DFT results

Q: What does DFT-PBEsol give for a substitutional Cr impurity at the Al site in AlTa₂C MAX phase (1-in-8 replacement)?
A: The DOS within ~0.4 eV of EF is 0.382 states/eV per atom, the DOS spin polarization near EF is 2.05 % and the maximum atom-resolved spin moment is 2.539 μB.